DFT results

Compound	Symmetry	Case	Functional	Calculated largest energy gap near the Fermi level [eV]	Calculated E_gap (HOMO-LUMO) [eV]
Mg4STe3	Pmm2	neutral Te-on-S antisite, 32-atom cell	DFT (LDA)	2.102	2.102